Ga2Al3Sb4As [Imm2] | MACE-MPA-0 (machine-learned potential) | compression modulus 54 GPa
Be3HgO4 [I-42m] | PET-OMat-S (machine-learned potential) | mean atomic volume 9 Å³ per atom